CoMnO6W (space group P-31c) (temperature: 600 K) was studied in r²SCAN+U, where its a-axis lattice thermal conductivity equals 4.0 W/m-K, its LTC along the b-axis equals 4.0 W/m-K and its κ_lat (c axis) equals 2.8 W/m-K.

AsCaO6Sb (space group P-31c) (temperature: 600 K) was studied in DFT (r2SCAN), where its lattice thermal conductivity equals 5.6 W/m-K, its isotope-pure lattice thermal conductivity (LTC) equals 5.6 W/m-K, its lattice thermal conductivity at a grain size of 100 nm equals 4.3 W/m-K, its phonon thermal diffusivity Dph equals 1.9 mm²/s, its CV equals 3.03 MJ/(m³ K) and its Cv-weighted anharmonic phonon linewidth as % of frequency equals 2.1.

type-IV clathrate Si (space group P6/mmm) (at 600 K) was studied in DFT (r2SCAN), where its a-axis lattice thermal conductivity equals 21 W/m-K, its LTC along the b-axis equals 21 W/m-K and its κ_lat (c axis) equals 21 W/m-K.

CeHf3O8 (space group P-1) (temperature: 300 K) was studied in DFT (r2SCAN), where its a-axis lattice thermal conductivity equals 3.4 W/m-K, its LTC along the b-axis equals 3.6 W/m-K and its κ_lat (c axis) equals 3.0 W/m-K.

Within r²SCAN+rVV10, CdCsSe3Y (space group Cmcm) (temperature: 300 K) is found to have an a-axis lattice thermal conductivity of 2.1 W/m-K, a LTC along the b-axis of 0.69 W/m-K and a κ_lat (c axis) of 1.4 W/m-K.

Within DFT (r2SCAN), indium tellurate (In2TeO6) (space group P321) (temperature: 600 K) is found to have an a-axis lattice thermal conductivity of 4.0 W/m-K, a LTC along the b-axis of 4.0 W/m-K and a κ_lat (c axis) of 4.3 W/m-K.

Within r²SCAN+rVV10, AcClHI (space group R3m) (temperature: 300 K) is found to have a lattice thermal conductivity of 4.2 W/m-K, an isotope-pure lattice thermal conductivity (LTC) of 4.3 W/m-K, a lattice thermal conductivity at a grain size of 100 nm of 2.6 W/m-K, a phonon thermal diffusivity Dph of 3.6 mm²/s, a CV of 1.16 MJ/(m³ K) and a Cv-weighted anharmonic phonon linewidth as % of frequency of 1.6.

CoLi2O8W2 (space group P-1) (temperature: 600 K) was studied in r²SCAN+U, where its lattice thermal conductivity equals 2.7 W/m-K, its isotope-pure lattice thermal conductivity (LTC) equals 2.7 W/m-K, its lattice thermal conductivity at a grain size of 100 nm equals 2.3 W/m-K, its phonon thermal diffusivity Dph equals 0.74 mm²/s, its CV equals 3.61 MJ/(m³ K) and its Cv-weighted anharmonic phonon linewidth as % of frequency equals 5.2.

Measurements on Bi2Te3 (R-3m) find a thermal conductivity of 1.5 W/(m K) (in the basal plane, 300 K, lattice part) and a thermal conductivity of 0.7 W/(m K) (along c, 300 K, lattice part). rhombohedral bismuth telluride (space group R-3m) (temperature: 300 K) was studied in r²SCAN+rVV10, where its a-axis lattice thermal conductivity equals 2.2 W/m-K, its LTC along the b-axis equals 2.2 W/m-K and its κ_lat (c axis) equals 0.74 W/m-K.

VBSe3 (space group R-3) (at 600 K) was studied in r²SCAN+rVV10 (remark: metallic, and in good metals electrons carry most of the heat; the lattice part leaves out scattering by electrons, so may be too high), where its a-axis lattice thermal conductivity equals 4.4 W/m-K, its LTC along the b-axis equals 4.4 W/m-K and its κ_lat (c axis) equals 0.92 W/m-K.

Within DFT (r2SCAN), RbBe2(BO3)F2 (space group R32) (at 300 K) is found to have an a-axis lattice thermal conductivity of 4.5 W/m-K, a LTC along the b-axis of 4.5 W/m-K and a κ_lat (c axis) of 1.3 W/m-K.

Within DFT (r2SCAN), AgScSnS4 (space group Imma) (at 300 K) is found to have a lattice thermal conductivity of 2.2 W/m-K, an isotope-pure lattice thermal conductivity (LTC) of 2.2 W/m-K, a lattice thermal conductivity at a grain size of 100 nm of 1.4 W/m-K, a phonon thermal diffusivity Dph of 1.3 mm²/s, a CV of 1.70 MJ/(m³ K) and a Cv-weighted anharmonic phonon linewidth as % of frequency of 2.9.

InO6RbSe2 (space group Pnma) (temperature: 300 K) was studied in DFT (r2SCAN), where its lattice thermal conductivity equals 1.0 W/m-K, its isotope-pure lattice thermal conductivity (LTC) equals 1.0 W/m-K, its lattice thermal conductivity at a grain size of 100 nm equals 0.90 W/m-K, its phonon thermal diffusivity Dph equals 0.53 mm²/s, its CV equals 1.89 MJ/(m³ K) and its Cv-weighted anharmonic phonon linewidth as % of frequency equals 5.4.

Within DFT (r2SCAN), Au2LaO16S4 (space group C2/m) (temperature: 300 K) is found to have an a-axis lattice thermal conductivity of 1.5 W/m-K, a LTC along the b-axis of 2.9 W/m-K and a κ_lat (c axis) of 1.3 W/m-K.

Within DFT (r2SCAN), Ho2O4SeSi (space group Pbcm) (temperature: 300 K) is found to have a lattice thermal conductivity of 2.8 W/m-K, an isotope-pure lattice thermal conductivity (LTC) of 2.9 W/m-K, a lattice thermal conductivity at a grain size of 100 nm of 2.2 W/m-K, a phonon thermal diffusivity Dph of 1.2 mm²/s, a CV of 2.27 MJ/(m³ K) and a Cv-weighted anharmonic phonon linewidth as % of frequency of 1.7.

AsCdP (space group I2_12_12_1) (temperature: 600 K) was studied in DFT (r2SCAN), where its a-axis lattice thermal conductivity equals 2.7 W/m-K, its LTC along the b-axis equals 1.6 W/m-K and its κ_lat (c axis) equals 1.8 W/m-K.